DFT results

When MgCdSSe in R3m, rhombohedral (+2.4% uniaxial strain along [0001], other dimensions held) is calculated with DFT (PBEsol), the lowest optical phonon at the zone centre (negative if imaginary) is 48.91 cm⁻¹.
We ran MACE-MPA-0 (machine-learned potential) on anhydrite (CaSO4) and found that its lowest optical phonon at the zone centre (negative if imaginary) is 67.38 cm⁻¹.